[HISS] near-interface oxygen interstitial in a-HfO2/ML-MoS2, 0.2 Å into the monolayer MoS2 from interface 2, bonded to 1 Hf + 1 S at charge 0, bonded to 1 H + 2 Hf at charge -2 (remark: one site in one model; shallow levels aren't counted; the defect moves or rebonds away from this site; its depth differs with its charge): stable charge with the Fermi level at the VBM of monolayer MoS2 = 0.00 e, stable charge with the Fermi level at the CBM of monolayer MoS2 = -2 e